DFT results

Q: What does GW (G0W0@PBE) give for orthorhombic InGaPAs in Pmm2, no. 25 (1 + 1 superlattice)?
A: The calculated band gap is 0.87 eV.

Q: What does PBE+D3(BJ) give for a free-standing 2D crystal of BiSbSeTe2 (remark: doubtful)?
A: The electron affinity is 4.31 eV.